DFT-HSE06 gives a neutral S-on-Sb antisite (3-fold site) in a sheet of Sb2AsS2 (30-atom cell, from the pure elements) (remark: doubtful: it includes the strain energy of another functional's geometry) an energy of formation of 1.0 eV.
r2SCAN+rVV10 gives the neutral point defect Mg<sub>Au</sub> (site 3 of 5) in MgMnAu<sub>14</sub> (P4/mmm) (32-atom cell, chemical potentials of the pure elements) (remark: doubtful: it includes the strain energy of another functional's geometry) an energy of formation of -1.5 eV.
r2SCAN+rVV10 predicts that the neutral point defect C<sub>N</sub> (next to 4 Ta) in Ta<sub>3</sub>NbC<sub>2</sub>N<sub>2</sub> (P3m1) (32-atom cell, chemical potentials of the pure elements) (remark: doubtful: it includes the strain energy of another functional's geometry) has an energy of formation of 1.7 eV.
DFT-HSE06 predicts that the neutral point defect V<sub>Mg</sub> in Mg<sub>3</sub>Y<sub>3</sub>IrCuZn (P3) (27-atom cell, chemical potentials of the pure elements) (remark: doubtful: it includes the strain energy of another functional's geometry) has an energy of formation of 1.5 eV.
DFT-PBEsol gives the neutral point defect V<sub>Pt</sub> in Ru<sub>3</sub>PtGa<sub>4</sub> (R-3m) (32-atom cell, chemical potentials of the pure elements) an energy of formation of 2.1 eV.
DFT-PBEsol gives a neutral W vacancy in a sheet of NbWS2Te2 (36-atom cell, from the pure elements) an energy of formation of 3.2 eV.
DFT-PBEsol gives the neutral point defect V<sub>Yb</sub> (14-fold site) in Yb<sub>5</sub>Cu<sub>2</sub>Cd (I4/mcm) (32-atom cell, chemical potentials of the pure elements) an energy of formation of 1.4 eV.
DFT (LDA) predicts that the neutral point defect V<sub>S</sub> in Pb<sub>6</sub>S<sub>2</sub>Se<sub>3</sub>Te (P-1) (36-atom cell, chemical potentials of the pure elements) (remark: doubtful: it includes the strain energy of another functional's geometry) has an energy of formation of 2.5 eV.
r2SCAN+D3(BJ) gives a neutral C vacancy in Sc3PtC (Imma) (30-atom cell, from the pure elements) an energy of formation of 1.4 eV.
DFT-r2SCAN predicts that the neutral point defect H<sub>i</sub> in ordered Cd<sub>0.8</sub>Hg<sub>0.2</sub>Te (Cm) (30-atom cell, chemical potentials of the pure elements) (remark: doubtful) has an energy of formation of 1.5 eV.
PET-OMat-S (machine-learned potential) predicts that the neutral point defect V<sub>Al</sub> (next to 9 Al and 2 Co) in FeCoAl<sub>12</sub> (Amm2) (28-atom cell, chemical potentials of the pure elements) has an energy of formation of 0.8 eV.
N12 gives the neutral point defect V<sub>O</sub> (next to 1 Cd and 5 Mg) in Mg<sub>3</sub>Cd<sub>4</sub>ZnO<sub>8</sub> (Pmm2) (32-atom cell, chemical potentials of the pure elements) (remark: doubtful: it includes the strain energy of another functional's geometry) an energy of formation of 4.5 eV.
DFT-HSE06 gives the neutral point defect V<sub>Ru</sub> in Ru<sub>2</sub>RhAl<sub>3</sub> (P-3m1) (36-atom cell, chemical potentials of the pure elements) (remark: doubtful: it includes the strain energy of another functional's geometry) an energy of formation of 1.8 eV.
DFT (LDA) gives the neutral point defect Cu<sub>i</sub> in InGa<sub>6</sub>As<sub>7</sub> (R3) (28-atom cell, chemical potentials of the pure elements) (remark: doubtful: it includes the strain energy of another functional's geometry) an energy of formation of 1.7 eV.
SevenNet-0 (machine-learned potential) gives the neutral point defect V<sub>La</sub> in CsLaCdTe<sub>3</sub> (Cmcm) (36-atom cell, chemical potentials of the pure elements) an energy of formation of 5.3 eV.
DFT-PBEsol predicts that the neutral point defect V<sub>Al</sub> in YInAlN<sub>3</sub> (P2<sub>1</sub>) (36-atom cell, chemical potentials of the pure elements) has an energy of formation of 9.5 eV.
DFT (LDA) predicts that the neutral point defect Li<sub>i</sub> in TiP<sub>2</sub>S<sub>6</sub> (R3) (36-atom cell, chemical potentials of the pure elements) (remark: doubtful: it includes the strain energy of another functional's geometry) has an energy of formation of -2.2 eV.
DFT-r2SCAN predicts that a neutral Ba vacancy in Ba2Mg3Zn (R-3m) (24-atom cell, from the pure elements) has an energy of formation of 1.2 eV.
PET-MAD-S 1.6 (machine-learned potential) gives the neutral point defect V<sub>Si</sub> in YCuSi (P-6m2) (36-atom cell, chemical potentials of the pure elements) an energy of formation of 2.6 eV.
DFT-PBEsol gives the neutral point defect O<sub>i</sub> in AgS<sub>2</sub> (P2/c) (S-rich case, periodic cell with 24 atoms) an energy of formation of -0.7 eV.
DFT-PBEsol predicts that the neutral point defect Ni<sub>Hf</sub> (14-fold site) in HfPdNiAl (P-6m2) (32-atom cell, chemical potentials of the pure elements) has an energy of formation of 2.5 eV.
DFT-PBEsol predicts that the neutral point defect V<sub>Hf</sub> in HfZrAs<sub>2</sub>S<sub>2</sub> (C2) (30-atom cell, chemical potentials of the pure elements) has an energy of formation of 5.8 eV.
PET-MAD-S 1.6 (machine-learned potential) predicts that the neutral point defect V<sub>Ga</sub> (9-fold site) in SrPtGa<sub>6</sub> (P4/mmm) (32-atom cell, chemical potentials of the pure elements) has an energy of formation of 1.4 eV.
OFR2 gives the neutral point defect V<sub>Ga</sub> (site 2 of 4) in Ga<sub>4</sub>N<sub>3</sub>P (R3m) (32-atom cell, chemical potentials of the pure elements) (remark: doubtful: it includes the strain energy of another functional's geometry) an energy of formation of 4.7 eV.
r2SCAN+SOC gives the neutral point defect Ag<sub>i</sub> in SrAg<sub>2</sub>BiF<sub>8</sub> (P-1) (36-atom cell, chemical potentials of the pure elements) (remark: doubtful: it includes the strain energy of another functional's geometry) an energy of formation of 0.2 eV.
DFT-PBEsol gives the neutral point defect V<sub>P</sub> (site 2 of 5) in In<sub>3</sub>Al<sub>3</sub>P<sub>5</sub>As (P1) (24-atom cell, chemical potentials of the pure elements) an energy of formation of 2.9 eV.
BEEF-vdW gives the neutral point defect V<sub>Co</sub> (site 6 of 6) in Co<sub>3</sub>Cu<sub>2</sub> (Cm) (Cu-rich case, periodic cell with 30 atoms) (remark: doubtful: it includes the strain energy of another functional's geometry) an energy of formation of 1.3 eV.
DFT (LDA) gives the neutral point defect Br<sub>i</sub> in CsYCdBr<sub>6</sub> (P312) (27-atom cell, chemical potentials of the pure elements) (remark: doubtful: it includes the strain energy of another functional's geometry) an energy of formation of 0.2 eV.
DFT-HSE06 gives the neutral point defect v<sub>Mo</sub> (next to 8 V) in V<sub>4</sub>Mo<sub>3</sub> (R-3m) (V-rich case, periodic cell with 28 atoms) (remark: doubtful: it includes the strain energy of another functional's geometry) an energy of formation of 3.4 eV.
DFT-HSE06 predicts that the neutral point defect V<sub>As</sub> (next to 4 Ga) in ordered In<sub>0.375</sub>Ga<sub>0.625</sub>As (Fmm2) (32-atom cell, chemical potentials of the pure elements) (remark: doubtful: it includes the strain energy of another functional's geometry) has an energy of formation of 3.6 eV.
DFT-HSE06 predicts that the neutral point defect V<sub>Si</sub> (site 2 of 5) in Ge<sub>4</sub>Si<sub>7</sub>C (R3) (24-atom cell, chemical potentials of the pure elements) (remark: doubtful: it includes the strain energy of another functional's geometry) has an energy of formation of 2.6 eV.
DFT-PBEsol gives a neutral S vacancy (site 1 of 2) in Cd5S4Se (R-3m) (30-atom cell, from the pure elements) an energy of formation of 2.2 eV.